Task: estimate the r2SCAN+U result for CsCo2PuCl8 in No. 155.
Answer: magnitude of ms(Co) with SOC 2.55 Bohr magnetons, magnitude of ms(Pu) with SOC 4.58 Bohr magnetons and net spin magnetic moment including spin–orbit interaction 1.12 μB per formula unit

Task: estimate the r2SCAN+rVV10 result for CsCmTe2 in No. 166.
Answer: E_form -1.58 eV atom⁻¹

Task: estimate the r²SCAN result for Mg4Pd5Sn in No. 123.
Answer: density of states at the Fermi energy 0.36 per eV per atom

Q: What does r²SCAN give for Y6C2NS3 in No. 12?
A: The bulk elastic modulus is 116 GPa.

Q: What does r2SCAN+rVV10 shifted to the HSE06 gap give for C8H16F4O2Te in No. 2?
A: The refractive index extrapolated to infinite wavelength is 1.59, the optical dielectric constant is 2.54, the optical constant n at 589 nm is 1.61, the double refraction at long wavelengths is 0.060, the Δn at 589 nm is 0.066 and the Abbe number Vd is 53.

Task: estimate the r2SCAN+U result for Rb2VW3O12 in No. 12.
Answer: NN W–O separation 1.86 Å, NN V–O separation 1.90 Å and NN Rb–O separation 3.10 Å

Task: estimate the r²SCAN result for Sc3AgAu2 in P-3m1.
Answer: optical reflectivity R at 450 nm 32 %, optical reflectivity R at 550 nm 29 %, optical reflectivity R at 633 nm 46 % and optical reflectivity R at 650 nm 50 %

Q: What does r²SCAN give for Ca2Mg2Cu in No. 72?
A: The unscreened free-carrier plasma energy ħω_p is 4.07 eV, the minimum Drude plasma frequency over polarization directions is 3.53 eV, the lowest-energy plasmon is 9.78 eV, the plasmonic quality factor −ε1/ε2 at 633 nm is 1.9, the solar-weighted absorptance of an optically thick sample is 22 % and the visible light transmission (VLT) through a 10 nm film is 44 %.

Task: estimate the r²SCAN result for ScZrCo4 in No. 216.
Answer: interband contribution to ε2 at 3 eV 18 and interband contribution to ε2 at 5 eV 9.0

Task: estimate the r²SCAN result for Y2Pt4ZnAl3 in P-4m2.
Answer: (ρλ)_max (worst transport axis) 25.8 ×10⁻¹⁶ Ω m²

Q: What does r²SCAN give for Mg3Pt4B3 in No. 220?
A: The interband contribution to ε2 at 0.5 eV is 30, the interband contribution to ε2 at 0.75 eV is 26, the interband contribution to ε2 at 1 eV is 18, the interband contribution to ε2 at 1.25 eV is 13, the interband contribution to ε2 at 1.5 eV is 17 and the interband contribution to ε2 at 2 eV is 30.

Task: estimate the r2SCAN+rVV10 shifted to the HSE06 gap result for C11H15LaO10 in No. 2.
Answer: refractive index extrapolated to infinite wavelength 1.68, optical dielectric constant 2.83, optical constant n at 589 nm 1.72, double refraction at long wavelengths 0.180, Δn at 589 nm 0.204 and Abbe number Vd 28

Q: What does r²SCAN give for PtRh2Te2 in No. 72?
A: The occupation n_5p per Te atom is 3.9 and the centroid of the occupied Te 5p PDOS (EF = 0) is -5.03 eV.

Task: estimate the r²SCAN result for Sr3Cu6P5 in No. 59.
Answer: density of states at the Fermi energy 0.33 per eV per atom

Task: estimate the r²SCAN result for CuAu2Zn3 in Cmmm.
Answer: unscreened free-carrier plasma energy ħω_p 8.70 eV, minimum Drude plasma frequency over polarization directions 8.59 eV, plasmonic quality factor −ε1/ε2 at 633 nm 1.3, solar-weighted absorptance of an optically thick sample 19 %, visible light transmission (VLT) through a 10 nm film 31 % and energy width ΔE of the hyperbolic window 0.00 eV

Q: What does r²SCAN give for Nb2V3Cr in R-3m?
A: The elastic constant C11 is 298 GPa, the elastic constant C12 is 150 GPa, the elastic constant C13 is 170 GPa, the elastic constant C33 is 300 GPa, the elastic constant C44 is 63.4 GPa and the elastic constant C14 is 9.2 GPa.